1. AgAuGa2O4 (space group C2): DD-PBE0 calculated band gap 1.9 eV
2. Cu₅Ir (space group P4/mmm): MACE-MPA-0 (machine-learned potential) formation energy 0.1 eV per atom
3. B₂GeMnO₆ (space group R3̄), spins alternating (10-11) planes: r²SCAN magnetic moment 0.0 μB per atom
4. MgO₅Sr₄ (space group I4/mmm): OFR2 electron effective mass 0.59 electron masses
5. MoTaTe₄ (space group Amm2): HSE06 (remark: doubtful: it includes the strain energy of another functional's geometry) formation energy -0.4 eV per atom
6. Ir: PBEsol bulk modulus 388 GPa; vs lab value: bulk modulus 370 GPa (polycrystal, 298 K)
7. W2MnPtNi2 (space group P4mm), +0.8% biaxial strain in the (100) plane: r²SCAN magnetic moment 0.0 μB per atom
8. Li3UO4 (space group P2/c): PBEsol+U largest spin moment on one atom 0.835 μB